Calculations on a substitutional F impurity at the N site neighboring a substitutional Fe impurity at the Ga site in wurtzite GaN (charge +1, spin 2, about Cs symmetry, nucleus: Ga with 4 N at 1.91 to 1.95 Å, 3.31 Å from the atom with the most spin) with HSE (remark: the isotropic part lacks core polarization) yield a ⁶⁹Ga isotropic hyperfine coupling of 12.5 MHz and an anisotropic part (A∥ − a_iso)/2 of the ⁶⁹Ga hyperfine interaction of 1.00 MHz.